Computed values

| formula | space group | functional | incompressibility [GPa] |
|---|---|---|---|
| tetragonal ordered Rb₀.₅K₀.₅CaAs | #99 | PET-OMat-S (machine-learned potential) | 21 |
| orthorhombic Na₃Ba₂CaP₂As | #38 | PBEsol | 38 |
| trigonal Y₂S₂Te | #164 | PBEsol | 67 |
| InGaBi2 | I-42d | PET-OMat-S (machine-learned potential) | 32 |